{"formula": "gaseous CoOF", "case": "name: fluorooxocobalt", "xc": "ωB97X-D3(BJ)", "harmonic wavenumber of normal mode 1 of 4 in order of increasing frequency [cm^-1]": 121, "harmonic wavenumber of normal mode 2 of 4 in order of increasing frequency [cm^-1]": 128, "harmonic wavenumber of normal mode 3 of 4 in order of increasing frequency [cm^-1]": 644, "harmonic wavenumber of normal mode 4 of 4 in order of increasing frequency [cm^-1]": 917}
{"formula": "reactant complex of the gas-phase addition Ta((CH3)3CN)(N(CH3)2)3 + BH3 → TaH(BH2NC(CH3)3)(N(CH3)2)3", "case": "singlet state", "xc": "ωB97X-D3(BJ)", "d(B–H) for the bond broken by the reaction [angstrom]": 1.26, "B–H Mayer BO (bond cleaved in the reaction)": 0.74, "Ta-H bond distance (bond that forms during the reaction) [angstrom]": 2.15, "Mayer bond order (MBO) of the Ta–H bond created during the reaction": 0.19, "B-N bond distance (bond that forms during the reaction) [angstrom]": 3.67, "Mayer bond order (MBO) of the B–N bond created during the reaction": 0.00}
{"formula": "isolated slab with 5 metal-atom layers built from bulk Fm-3m ZrO2 in the (111) orientation", "case": "each surface carrying 4 added H2O per 45 Å²", "xc": "r2SCAN+rVV10", "remark": "not checked against measurements; the film left that phase as it relaxed, and what it became depends on the search", "surface excess energy per unit area relative to the parent crystal and gaseous H2O at 0 K, averaged over both sides [J m-2]": -0.575, "total energy referenced to the bulk monoclinic (P21/c) crystal and isolated H2O molecules at T = 0 K [meV per cation]": -22.1}
{"formula": "Ba-doped antipolar orthorhombic Pbca HfO2 with 3.12% Ba on the cation sites and 1.56% charge-compensating O vacancies on the O sites", "case": "coherent with the (001) plane of the polar phase at -2% biaxial strain, in its own most stable orientation, one SQS supercell (Hf31BaO63)", "xc": "GGA-PBEsol", "remark": "not checked against measurements", "calculated band gap (counting any defect levels) [eV]": 4.09}
{"formula": "the reaction Hacac* → acac* + H* on Rh(111)", "case": "Hacac: acetylacetone (enol), acac: acetylacetonate", "xc": "r2SCAN+rVV10//rev-vdW-DF2", "remark": "the same calculation in rev-vdW-DF2 missed its lab check; the slab's lower magnetic state isn't used", "reaction barrier measured from the adsorbed reactant [eV]": 0.82, "E_TS − E(gas-phase reactant) [eV]": -1.25}
{"formula": "reaction Rh(CH3CH(CH2)CH3)F3* → Rh(CH3CH(CH2)CH3)F2* + F* on Al/Rh-terminated RhAl(110)", "xc": "rev-vdW-DF2", "remark": "this method missed its lab check", "reaction barrier measured from the adsorbed reactant [eV]": 0.35}
{"formula": "reaction OH* → H* + O* on Si-terminated tetragonal MoSi2(112) precovered with 14.5 O per nm²", "case": "in-plane cell area 1.24 nm²", "xc": "harmonic transition-state theory on optB88-vdW//rev-vdW-DF2", "remark": "the same calculation in rev-vdW-DF2 missed its lab check on clean surfaces' barriers; the surface itself rearranges; the layer has a lower arrangement that the search missed; counts from the reactant's rearranged layer; the top may be too high, as its layer is in a higher form than the reactant's; may include a further rebuilding of the surface", "lg(k_rev/s⁻¹) at 300 °C, site-normalised, unit coverages": -1.4}
{"formula": "amorphous Ga2O3", "case": "O atom (bonded to 3 Ga; 3.16 Å from the defect) at an O vacancy holding one H (charge +1; as H on metal; the missing O was bonded to 3 Ga; nearest metals Ga at 1.8 Å, Ga at 1.8 Å, Ga at 2.6 Å, Ga at 3.1 Å and Ga at 3.4 Å)", "xc": "LAK on r2SCAN geometries", "remark": "such values missed their lab check; a learned potential made the glass", "oxygen-17 quadrupolar coupling C_Q [MHz]": 6.43}
{"formula": "AlN", "case": "nearest-neighbor H(i)–O(N) pair, charge +1, spin 1/2, about Cs symmetry, nucleus: O with 4 Al at 1.93 to 1.98 Å, part of the defect, 2.32 Å from the atom with the most spin", "xc": "DD-PBE0 on HSE06 geometries", "remark": "this charge is never the stable one", "a_iso(¹⁷O) [MHz]": -16.0, "¹⁷O anisotropic hfi parameter (A∥ − a)/2 [MHz]": -4.52, "e²qQ/h for ¹⁷O [MHz]": 0.30, "spin density integrated over the atom's Voronoi cell [electrons]": 0.025}
{"formula": "clean Si(001)-2x1", "case": "reaction GeH4(g) → GeH3* + H* (dissociative adsorption) at the two atoms of one dimer (bare Si and bare Si), A = 2.36 nm² per surface cell", "xc": "r2SCAN+rVV10", "d(Ge–Si) at the TS (bond formed) [angstrom]": 2.97, "d(H–Si) at the TS (bond formed) [angstrom]": 1.59, "transition-state interatomic distance of the Ge–H bond broken in the reaction [angstrom]": 1.82, "lower-bound estimate of the transition structure's imaginary frequency [cm^-1]": 202}
{"formula": "W⁺ + S + 2e⁻ channel of gas-phase WS electron ionization", "xc": "CCSD(T)//ωB97X-D3(BJ)", "remark": "not checked against measurements; a large triples correction; a ground state's spin is unsure", "E_th (thermochemical, 0 K) [eV]": 12.78}
{"formula": "a-HfO2 (6.7 OH/nm²)", "case": "reaction O-[C6H11]* + HfCl4 → O-HfCl3* + [C6H11]Cl at a full inhibitor layer of 3-hexyne (bound by hexyne + H* → C6H11*; 2.5 per nm²), supercell area 1.19 nm², p_gas = 10 Pa", "xc": "transition-state theory on ωB97M-V//r2SCAN+rVV10", "remark": "not checked against measurements; from a constrained structure, not a true saddle; one patch of a glass that a learned potential made; the separated products may be too high; with estimated vibrations", "log10 of the net rate per site in s⁻¹ at 150 °C, ignoring competing reactions": -16.0, "log10 of the net rate per site in s⁻¹ at 250 °C, ignoring competing reactions": -10.5, "log10 of the net rate per site in s⁻¹ at 350 °C, ignoring competing reactions": -6.7}